Task: estimate the r²SCAN result for Li₂PtH₆ (space group Fm-3m).
Answer: formation energy per atom -0.42 eV/atom

Task: estimate the r2SCAN+rVV10 result for Sr₂TiGeO₆ (space group Fm-3m).
Answer: formation energy per atom -3.06 eV/atom

Task: estimate the r²SCAN result for ErCo₂B₂ (space group I4/mmm).
Answer: formation energy per atom -0.55 eV/atom

Task: estimate the r²SCAN result for NiPtF₆ (space group R-3).
Answer: formation energy per atom -1.83 eV/atom

Task: estimate the r²SCAN result for ThOs₂Si₂ (space group I4/mmm).
Answer: formation energy per atom -0.83 eV/atom

Q: What does r²SCAN give for ReMnRh₂ (space group P4/mmm)?
A: The formation energy per atom is -0.28 eV/atom.

Q: What does r²SCAN give for CaZnF₄ (space group I4₁/a)?
A: The formation energy per atom is -3.40 eV/atom.

Task: estimate the r²SCAN result for NaAlTi₂GeO₈ (space group Cm).
Answer: formation energy per atom -2.81 eV/atom

Q: What does r2SCAN+rVV10 give for KCoS₂ (space group R-3m)?
A: The formation energy per atom is -0.83 eV/atom.

Q: What does r2SCAN+rVV10 give for La₂InGe₂ (space group P4/mbm)?
A: The formation energy per atom is -0.88 eV/atom.

Task: estimate the r²SCAN result for Ca2GdTaO6 (space group P21/c).
Answer: formation energy per atom -3.42 eV/atom

Q: What does r2SCAN+rVV10 give for Tl₂ZnO₂Cl₄ (space group C2/m)?
A: The formation energy per atom is -1.08 eV/atom.

Task: estimate the r²SCAN result for LiYCu2P2 (space group P-3m1).
Answer: formation energy per atom -0.91 eV/atom

Task: estimate the r²SCAN result for NbAsS₂ (space group R-3m).
Answer: formation energy per atom -0.90 eV/atom

Task: estimate the r²SCAN result for γ-Nb₄N₃ (space group I4/mmm).
Answer: formation energy per atom -1.14 eV/atom

Task: estimate the r2SCAN+rVV10 result for CsLiS (space group P4/nmm).
Answer: formation energy per atom -1.42 eV/atom

Q: What does optB86b-vdW give for Nb₂CCl₂ (space group R-3m)?
A: The formation energy per atom is -1.09 eV/atom.

Q: What does r²SCAN give for LiPtAl₂ (space group Fm-3m)?
A: The formation energy per atom is -0.89 eV/atom.

Task: estimate the r2SCAN+rVV10 result for chalcopyrite In₀.₅Ga₀.₅P.
Answer: formation energy per atom -0.42 eV/atom

Q: What does r2SCAN+rVV10 give for Sc₂RuTl (space group P4/mmm)?
A: The formation energy per atom is -0.56 eV/atom.

Task: estimate the r²SCAN result for W12HgC11 (space group P-6m2).
Answer: formation energy per atom -0.10 eV/atom

Q: What does r²SCAN give for Li₂SeO₄ (space group I-42d)?
A: The formation energy per atom is -1.55 eV/atom.
When Li2SeO4 (R-3) is measured, the formation enthalpy is -1127.7 kJ/mol (single crystal, 298.15 K, solution calorimetry).

Q: What does r2SCAN+rVV10 give for TaS₂Cl₂ (space group P-1)?
A: The formation energy per atom is -1.23 eV/atom.

Q: What does r2SCAN+rVV10 give for Ga4SbAs3 (space group Pmc21)?
A: The formation energy per atom is -0.36 eV/atom.

Task: estimate the r²SCAN result for MnCo₄ZnGe₂ (space group P4/mmm).
Answer: formation energy per atom -0.13 eV/atom

Q: What does HSE06 give for TlAlS₂ (space group C2/m)?
A: The formation energy per atom is -0.97 eV/atom.

Task: estimate the r²SCAN result for MgZr (space group P-3m1).
Answer: formation energy per atom 0.04 eV/atom

Task: estimate the r²SCAN result for LaAlSi₃ (space group I4mm) (no spin).
Answer: formation energy per atom -0.26 eV/atom

Task: estimate the r2SCAN+rVV10 result for α-Pb₃V₂O₈ (space group C2).
Answer: formation energy per atom -2.11 eV/atom
As measured, Pb3V2O8 (P21/c) has a formation enthalpy of -567.7 kcal/mol, or -1.894 eV/atom (powder, 298.15 K, from the elements, solution calorimetry).

Task: estimate the r2SCAN+rVV10 result for LiBaPt (space group P4/nmm).
Answer: formation energy per atom -0.59 eV/atom

Task: estimate the r²SCAN result for Ni₄Tl₂As₃ (space group R3m).
Answer: formation energy per atom -0.12 eV/atom

Q: What does PBEsol give for Rh₈Cu₃Sn₆ (space group R-3)?
A: The formation energy per atom is -0.35 eV/atom.